With hybrid DFT (HSE06), we obtain for Cs₂YbBrCl₃ (Cmcm) a density of 4.036 g/cm³, a mean distance to the nearest neighbour of 2.972 Å, a lattice constant a of 7.601 Å, a lattice constant b of 17.80 Å and a lattice constant c of 7.601 Å. Calculations on WPtNi₂Ge₂ (P4mm) with DFT (r2SCAN) yield a calculated band gap of 0.00 eV. Calculations on PbMgSe₂ (Cm) with WC yield a calculated band gap of 1.01 eV. With r²SCAN+rVV10, we obtain for Ti2Fe2Rh2GaAl (P-4m2) a formation energy of -0.67 eV per atom. Calculations on hafnium triselenide (HfSe₃) (P2₁/m) ((001)-plane biaxial strain: -3%, cell clamped out of plane) with r²SCAN+D3(BJ) yield a density of states within about 0.2 eV of the Fermi level of 0.090 states/eV per atom, an energy relative to the unstrained cell of 20.72 meV/atom and a mean in-plane stress, positive in tension of -4.928 GPa. With PBEsol+DMFT, we obtain for FeRu₂Ga (Fm-3m) (pressurized to 6 GPa) a calculated band gap of 0.00 eV. With HSE06+D3(BJ), we obtain for VCdBr₄ (C2/m) (↑↑ spin arrangement) a calculated band gap of 2.64 eV. Calculations on InAlSbAs (Pmm2) with sX-LDA yield a calculated band gap of 0.59 eV.